compound  symmetry  case  method  result  experiment
K2 O2 S1 Zr1  Cmcm  -  r2SCAN  D_calc 2.97 g/cm3; energy above the lowest-energy combination of other phases 77 meV/atom; energy of cohesion 5.10 eV/atom  -
delafossite NdCuO2  -  -  r2SCAN  D_calc 5.78 g/cm3; energy above the lowest-energy combination of other phases 37 meV/atom  -
Au1 Ba3 H5  P63/mmc  -  r2SCAN  D_calc 5.62 g/cm3; energy above the lowest-energy combination of other phases 60 meV/atom; energy of cohesion 2.96 eV/atom  -
Hg2PCl2  C2/m  -  r2SCAN  D_calc 6.93 g/cm3; energy above the lowest-energy combination of other phases -21 meV/atom; energy of cohesion 1.97 eV/atom  -
H1 Tc2  P-3m1  -  r²SCAN+rVV10  D_calc 10.89 g/cm3; energy of cohesion 5.32 eV/atom; density of states at the Fermi energy 0.51 per eV per atom  -
Ca1 Sc2 Se4  Fd-3m  -  r2SCAN  D_calc 3.86 g/cm3; energy above the lowest-energy combination of other phases 89 meV/atom; energy of cohesion 4.88 eV/atom  -
As2 Na1 Ni2  C2/m  -  r2SCAN  D_calc 5.91 g/cm3; energy of cohesion 3.62 eV/atom; density of states at the Fermi energy 0.428 per eV per atom  -
Al1 O2 Tl1  R32  -  r2SCAN  D_calc 7.36 g/cm3; energy above the lowest-energy combination of other phases -13 meV/atom; energy of cohesion 5.17 eV/atom  -
Rb2ZrF6 (rubidium hexafluorozirconate)  Fm-3m  -  r2SCAN  D_calc 3.65 g/cm3; energy of cohesion 5.01 eV/atom  -
3R-WS2  R3m  -  r²SCAN+rVV10  D_calc 7.58 g/cm3; energy above the lowest-energy combination of other phases -915 meV/atom; energy of cohesion 5.77 eV/atom  density 7.73 g/cm³ (3R); WS2 (P63/mmc): cohesive energy 5.78 eV per atom
CaSeO4·2H2O  C2/c  -  r²SCAN+rVV10  D_calc 2.83 g/cm3; energy above the lowest-energy combination of other phases 3 meV/atom; energy of cohesion 4.08 eV/atom  density 2.76 g/cm³ (288 to 298 K)
Ni1 Pt1 Sn2  Pnnm  -  r2SCAN  D_calc 10.86 g/cm3; energy above the lowest-energy combination of other phases 16 meV/atom; energy of cohesion 4.63 eV/atom; density of states at the Fermi energy 0.40 per eV per atom  -
beta-zirconium nitride iodide  -  -  r²SCAN+rVV10  D_calc 6.10 g/cm3; energy above the lowest-energy combination of other phases 13 meV/atom; energy of cohesion 5.73 eV/atom  ZrNI (FeOCl type, Pmmn): density 5.31 g/cm³ (X-ray density, X-ray powder diffraction)
Al1 N2 Sc1  P63mc  -  r²SCAN+rVV10  D_calc 3.69 g/cm3; energy above the lowest-energy combination of other phases 218 meV/atom; energy of cohesion 6.14 eV/atom  -
BiO(NO3) (bismuthyl nitrate)  Pcca  -  r²SCAN+rVV10  D_calc 6.50 g/cm3; energy above the lowest-energy combination of other phases -32 meV/atom; energy of cohesion 3.94 eV/atom  BiO(NO3) (phase not stated): density 4.93 g/cm³ (298 K)
In3 Ni2  P-3m1  -  r2SCAN  D_calc 8.72 g/cm3; energy above the lowest-energy combination of other phases -21 meV/atom; energy of cohesion 3.52 eV/atom; density of states at the Fermi energy 0.31 per eV per atom  -
Cd1 Sb2 Te4  R-3m  -  r²SCAN+rVV10  D_calc 6.54 g/cm3; energy of cohesion 2.64 eV/atom  -
Be2 Se1 Te1  R3m  -  vdW-DF-cx  D_calc 4.71 g/cm3; energy above the lowest-energy combination of other phases 43 meV/atom  -
LiMnO4 (lithium permanganate)  Cmcm  -  r²SCAN+rVV10  D_calc 3.04 g/cm3; energy above the lowest-energy combination of other phases 157 meV/atom; energy of cohesion 4.28 eV/atom  -
Ni1 Rh2 Sb3 Te3  P212121  -  r2SCAN  D_calc 8.46 g/cm3; energy above the lowest-energy combination of other phases 37 meV/atom; energy of cohesion 3.75 eV/atom; density of states at the Fermi energy 0.32 per eV per atom  -
Ba1 O5 Sb1 Ta1  Pnma  -  r2SCAN  D_calc 6.88 g/cm3; energy above the lowest-energy combination of other phases 56 meV/atom; energy of cohesion 6.00 eV/atom  -
Mo2 N3  P-6m2  -  r²SCAN+rVV10  D_calc 8.05 g/cm3; energy above the lowest-energy combination of other phases 115 meV/atom; energy of cohesion 5.75 eV/atom; density of states at the Fermi energy 0.32 per eV per atom  -
As2 Ni2 Tb1  Pnma  ISPIN = 1  r2SCAN  D_calc 8.43 g/cm3; density of states at the Fermi energy 0.519 per eV per atom  -
TlZrF5  P21/c  -  r2SCAN  D_calc 6.18 g/cm3; energy above the lowest-energy combination of other phases -18 meV/atom; energy of cohesion 5.23 eV/atom  density 6.12 g/cm³ (single crystal)
Cl2 N1 Sc2  R-3m  -  rev-vdW-DF2  D_calc 3.41 g/cm3; energy above the lowest-energy combination of other phases -48 meV/atom; density of states at the Fermi energy 0.29 per eV per atom  -
ZnCr2O7 (zinc bichromate)  C2  -  r²SCAN+U  D_calc 3.43 g/cm3; energy above the lowest-energy combination of other phases 24 meV/atom  -
H2 O14 Pb3 W3 Zn1  R-3m  -  r2SCAN  D_calc 8.42 g/cm3; energy above the lowest-energy combination of other phases 78 meV/atom; energy of cohesion 5.24 eV/atom  -
HfCuSiAs  P4/nmm  -  r2SCAN  D_calc 9.03 g/cm3; energy above the lowest-energy combination of other phases 12 meV/atom; energy of cohesion 5.04 eV/atom; density of states at the Fermi energy 0.15 per eV per atom  -
PdSe (palladium monoselenide)  R-3m  -  r²SCAN+rVV10  D_calc 7.96 g/cm3; energy above the lowest-energy combination of other phases 140 meV/atom; energy of cohesion 3.81 eV/atom; density of states at the Fermi energy 0.54 per eV per atom  PdSe (P42/m): density 7.8 g/cm³
Ga1 Pd2 Zr1  Fm-3m  -  r2SCAN  D_calc 9.42 g/cm3; energy above the lowest-energy combination of other phases 52 meV/atom; energy of cohesion 4.93 eV/atom; density of states at the Fermi energy 0.65 per eV per atom  -
Ru1 Ta8 Th1  P4/nmm  ISPIN = 1  r2SCAN  D_calc 15.56 g/cm3; energy of cohesion 7.65 eV/atom; density of states at the Fermi energy 1.127 per eV per atom  -
BaNi12B6  R-3m  -  r2SCAN  D_calc 7.62 g/cm3; energy above the lowest-energy combination of other phases -30 meV/atom; energy of cohesion 5.32 eV/atom; density of states at the Fermi energy 0.47 per eV per atom  -